Relaxed structures from a DFT study of Al(C2H5) adsorbed on Al/Ru-terminated RuAl(110)

They can include metastable forms and reference structures, such as a clean host or a free molecule. Learned potentials proposed many of the starting structures, and made any amorphous part.

A slab (Al33C2H5Ru32), relaxed in rev-vdW-DF2 with the first 32 atoms held:
72
Lattice="10.3674 0 0 -3.4558 9.7744 0 0 0 25" pbc="T T F"
Ru 0.864 1.222 6
Al 3.456 1.222 6
Ru 6.048 1.222 6
Al 8.639 1.222 6
Al 0 3.665 6
Ru 2.592 3.665 6
Al 5.184 3.665 6
Ru 7.776 3.665 6
Ru -0.864 6.109 6
Al 1.728 6.109 6
Ru 4.32 6.109 6
Al 6.912 6.109 6
Al -1.728 8.553 6
Ru 0.864 8.553 6
Al 3.456 8.553 6
Ru 6.048 8.553 6
Al 0 0 8.116
Ru 2.592 0 8.116
Al 5.184 0 8.116
Ru 7.776 0 8.116
Ru -0.864 2.444 8.116
Al 1.728 2.444 8.116
Ru 4.32 2.444 8.116
Al 6.912 2.444 8.116
Al -1.728 4.887 8.116
Ru 0.864 4.887 8.116
Al 3.456 4.887 8.116
Ru 6.048 4.887 8.116
Ru -2.592 7.331 8.116
Al 0 7.331 8.116
Ru 2.592 7.331 8.116
Al 5.184 7.331 8.116
Ru 0.859 1.222 10.216
Al 3.462 1.232 10.178
Ru 6.049 1.221 10.21
Al 8.634 1.226 10.207
Al 0 3.665 10.221
Ru 2.591 3.666 10.21
Al 5.184 3.665 10.218
Ru 7.776 3.665 10.21
Ru -0.86 6.107 10.213
Al 1.733 6.106 10.207
Ru 4.319 6.109 10.211
Al 6.905 6.101 10.179
Ru 0.867 8.55 10.213
Al 3.456 8.552 10.221
Ru 6.045 8.557 10.216
Al -1.728 8.552 10.253
Ru 7.786 0.027 12.304
Ru 2.642 0.07 12.342
Ru 4.293 2.405 12.299
Ru 9.481 2.425 12.305
Al 6.876 2.469 12.342
Ru 0.887 4.905 12.304
Al 3.492 4.862 12.344
Ru 6.075 4.925 12.299
Al -0.019 7.345 12.301
Ru 2.583 7.304 12.305
Ru 7.727 7.261 12.347
Al -3.432 9.758 12.317
Al 1.695 2.469 12.352
Al -1.694 4.863 12.351
Al 5.149 7.354 12.353
Al 1.763 9.751 12.351
Al -1.704 8.54 14.234
H -0.26 6.56 16.135
H 0.712 8.042 16.108
C -1.456 8.405 16.191
C -0.199 7.587 16.529
H -2.357 7.945 16.629
H -1.384 9.425 16.602
H -0.05 7.508 17.618

A slab (Al33C2H5Ru32), relaxed in rev-vdW-DF2 with the first 32 atoms held:
72
Lattice="10.3674 0 0 -3.4558 9.7744 0 0 0 25" pbc="T T F"
Ru 0.864 1.222 6
Al 3.456 1.222 6
Ru 6.048 1.222 6
Al 8.639 1.222 6
Al 0 3.665 6
Ru 2.592 3.665 6
Al 5.184 3.665 6
Ru 7.776 3.665 6
Ru -0.864 6.109 6
Al 1.728 6.109 6
Ru 4.32 6.109 6
Al 6.912 6.109 6
Al -1.728 8.553 6
Ru 0.864 8.553 6
Al 3.456 8.553 6
Ru 6.048 8.553 6
Al 0 0 8.116
Ru 2.592 0 8.116
Al 5.184 0 8.116
Ru 7.776 0 8.116
Ru -0.864 2.444 8.116
Al 1.728 2.444 8.116
Ru 4.32 2.444 8.116
Al 6.912 2.444 8.116
Al -1.728 4.887 8.116
Ru 0.864 4.887 8.116
Al 3.456 4.887 8.116
Ru 6.048 4.887 8.116
Ru -2.592 7.331 8.116
Al 0 7.331 8.116
Ru 2.592 7.331 8.116
Al 5.184 7.331 8.116
Ru 0.866 1.217 10.216
Al 3.456 1.222 10.221
Ru 6.045 1.225 10.213
Al 0.007 3.674 10.178
Ru 2.593 3.665 10.21
Al 5.178 3.669 10.207
Ru 7.772 3.667 10.213
Ru -0.865 6.11 10.21
Al 1.728 6.109 10.218
Ru 4.321 6.108 10.211
Al 6.911 6.109 10.221
Al -1.722 8.548 10.207
Al 3.45 8.543 10.179
Ru 0.863 8.553 10.21
Ru 6.053 8.552 10.216
Al 8.639 1.222 10.253
Al 10.344 0.016 12.316
Al 6.931 2.43 12.301
Ru -0.815 2.514 12.344
Ru 4.329 2.471 12.305
Ru 0.836 4.849 12.299
Al 3.42 4.913 12.344
Ru 6.025 4.87 12.305
Ru -2.57 7.349 12.305
Al 0.035 7.306 12.342
Ru 2.618 7.37 12.299
Ru -0.874 9.747 12.304
Ru 4.27 9.705 12.345
Al 5.149 0.024 12.351
Al 1.763 2.421 12.352
Al 8.605 4.911 12.351
Al 5.217 7.306 12.353
Al 8.619 1.237 14.234
H 6.303 2.042 16.131
H 7.457 3.387 16.148
C 8.406 1.404 16.192
C 7.268 2.376 16.543
H 8.21 0.401 16.608
H 9.364 1.746 16.62
H 7.141 2.471 17.634

A slab (Al33C2H5Ru32), relaxed in rev-vdW-DF2 with the first 32 atoms held:
72
Lattice="10.3674 0 0 -3.4558 9.7744 0 0 0 25" pbc="T T F"
Ru 0.864 1.222 6
Al 3.456 1.222 6
Ru 6.048 1.222 6
Al 8.639 1.222 6
Al 0 3.665 6
Ru 2.592 3.665 6
Al 5.184 3.665 6
Ru 7.776 3.665 6
Ru -0.864 6.109 6
Al 1.728 6.109 6
Ru 4.32 6.109 6
Al 6.912 6.109 6
Al -1.728 8.553 6
Ru 0.864 8.553 6
Al 3.456 8.553 6
Ru 6.048 8.553 6
Al 0 0 8.116
Ru 2.592 0 8.116
Al 5.184 0 8.116
Ru 7.776 0 8.116
Ru -0.864 2.444 8.116
Al 1.728 2.444 8.116
Ru 4.32 2.444 8.116
Al 6.912 2.444 8.116
Al -1.728 4.887 8.116
Ru 0.864 4.887 8.116
Al 3.456 4.887 8.116
Ru 6.048 4.887 8.116
Ru -2.592 7.331 8.116
Al 0 7.331 8.116
Ru 2.592 7.331 8.116
Al 5.184 7.331 8.116
Ru 0.865 1.221 10.21
Al 3.456 1.221 10.22
Ru 6.047 1.223 10.21
Al 8.639 1.222 10.218
Al -0.006 3.657 10.179
Ru 2.596 3.663 10.213
Al 5.189 3.662 10.207
Ru 7.775 3.666 10.211
Ru -0.867 6.114 10.216
Ru 4.323 6.106 10.213
Al 6.912 6.109 10.221
Al -1.734 8.557 10.207
Ru 0.859 8.553 10.216
Al 3.462 8.562 10.178
Ru 6.049 8.552 10.21
Al 1.727 6.108 10.253
Al 10.333 0.025 12.342
Al 6.948 2.418 12.344
Ru -0.836 2.482 12.298
Ru 4.343 2.461 12.304
Ru 0.816 4.817 12.347
Al 3.437 4.901 12.3
Ru 6.039 4.86 12.305
Al 0.023 7.314 12.317
Ru -2.582 7.358 12.304
Ru 2.642 7.401 12.342
Ru 4.293 9.736 12.299
Ru -0.886 9.756 12.305
Al 5.151 0.025 12.352
Al 1.762 2.419 12.351
Al 8.605 4.91 12.353
Al 5.218 7.307 12.351
Al 1.753 6.094 14.234
H 3.445 4.304 16.113
H 4.201 5.907 16.135
C 2.004 5.964 16.191
C 3.358 5.32 16.532
H 1.17 5.375 16.61
H 1.929 6.977 16.621
H 3.502 5.236 17.621

A slab (Al33C2H5Ru32), relaxed in rev-vdW-DF2 with the first 32 atoms held:
72
Lattice="10.3674 0 0 -3.4558 9.7744 0 0 0 25" pbc="T T F"
Ru 0.864 1.222 6
Al 3.456 1.222 6
Ru 6.048 1.222 6
Al 8.639 1.222 6
Al 0 3.665 6
Ru 2.592 3.665 6
Al 5.184 3.665 6
Ru 7.776 3.665 6
Ru -0.864 6.109 6
Al 1.728 6.109 6
Ru 4.32 6.109 6
Al 6.912 6.109 6
Al -1.728 8.553 6
Ru 0.864 8.553 6
Al 3.456 8.553 6
Ru 6.048 8.553 6
Al 0 0 8.116
Ru 2.592 0 8.116
Al 5.184 0 8.116
Ru 7.776 0 8.116
Ru -0.864 2.444 8.116
Al 1.728 2.444 8.116
Ru 4.32 2.444 8.116
Al 6.912 2.444 8.116
Al -1.728 4.887 8.116
Ru 0.864 4.887 8.116
Al 3.456 4.887 8.116
Ru 6.048 4.887 8.116
Ru -2.592 7.331 8.116
Al 0 7.331 8.116
Ru 2.592 7.331 8.116
Al 5.184 7.331 8.116
Ru 0.867 1.22 10.213
Al 3.461 1.218 10.208
Ru 6.047 1.222 10.211
Al 8.633 1.213 10.178
Ru 2.595 3.663 10.213
Al 5.184 3.665 10.221
Ru 7.773 3.67 10.216
Ru -0.869 6.11 10.216
Al 1.734 6.118 10.179
Ru 4.321 6.108 10.21
Al 6.906 6.113 10.207
Al -1.728 8.552 10.221
Ru 0.863 8.553 10.211
Al 3.456 8.553 10.218
Ru 6.048 8.552 10.21
Al 0 3.665 10.253
Ru 2.615 0.018 12.305
Ru 7.803 0.038 12.299
Ru 4.311 2.416 12.305
Ru 9.455 2.373 12.344
Al 1.709 2.457 12.301
Al -1.705 4.87 12.317
Ru 6.058 4.914 12.304
Ru 0.914 4.956 12.345
Ru 2.565 7.292 12.299
Ru 7.753 7.312 12.304
Al 5.149 7.356 12.342
Al 1.764 9.749 12.344
Al 6.877 2.466 12.353
Al 3.49 4.863 12.351
Al -0.033 7.356 12.353
Al -3.422 9.75 12.351
Al 0.023 3.648 14.234
H 1.527 1.69 16.102
H 2.435 3.211 16.136
C 0.254 3.482 16.19
C 1.538 2.706 16.528
H -0.634 2.973 16.602
H 0.277 4.493 16.629
H 1.671 2.601 17.616

A slab (Al33C2H5Ru32), relaxed in rev-vdW-DF2 with the first 32 atoms held:
72
Lattice="10.3674 0 0 -3.4558 9.7744 0 0 0 25" pbc="T T F"
Ru 0.864 1.222 6
Al 3.456 1.222 6
Ru 6.048 1.222 6
Al 8.639 1.222 6
Al 0 3.665 6
Ru 2.592 3.665 6
Al 5.184 3.665 6
Ru 7.776 3.665 6
Ru -0.864 6.109 6
Al 1.728 6.109 6
Ru 4.32 6.109 6
Al 6.912 6.109 6
Al -1.728 8.553 6
Ru 0.864 8.553 6
Al 3.456 8.553 6
Ru 6.048 8.553 6
Al 0 0 8.116
Ru 2.592 0 8.116
Al 5.184 0 8.116
Ru 7.776 0 8.116
Ru -0.864 2.444 8.116
Al 1.728 2.444 8.116
Ru 4.32 2.444 8.116
Al 6.912 2.444 8.116
Al -1.728 4.887 8.116
Ru 0.864 4.887 8.116
Al 3.456 4.887 8.116
Ru 6.048 4.887 8.116
Ru -2.592 7.331 8.116
Al 0 7.331 8.116
Ru 2.592 7.331 8.116
Al 5.184 7.331 8.116
Ru 0.867 1.219 10.213
Al 3.456 1.222 10.221
Ru 6.046 1.226 10.216
Al 0.006 3.674 10.179
Ru 2.593 3.665 10.21
Al 5.178 3.669 10.207
Ru 7.77 3.666 10.216
Ru -0.865 6.11 10.211
Al 1.728 6.109 10.218
Ru 4.321 6.108 10.21
Al 6.912 6.109 10.221
Al -1.722 8.549 10.207
Al 3.449 8.543 10.178
Ru 0.863 8.553 10.211
Ru 6.051 8.55 10.213
Al 8.64 1.222 10.253
Al 10.349 0.013 12.3
Al 6.936 2.427 12.318
Ru -0.814 2.512 12.346
Ru 4.33 2.471 12.304
Ru 0.838 4.848 12.299
Al 3.421 4.912 12.342
Ru 6.026 4.868 12.304
Ru -2.569 7.348 12.305
Al 0.036 7.305 12.344
Ru 2.62 7.369 12.299
Ru -0.873 9.747 12.304
Ru 4.271 9.704 12.343
Al 5.149 0.023 12.352
Al 1.762 2.42 12.351
Al 8.607 4.912 12.353
Al 5.218 7.306 12.351
Al 8.664 1.202 14.233
H 0.599 0.297 16.093
H 6.307 8.77 16.115
C 8.888 1.012 16.188
C 6.539 9.77 16.516
H 7.924 0.699 16.623
H 9.124 2.002 16.611
H 6.678 9.662 17.604
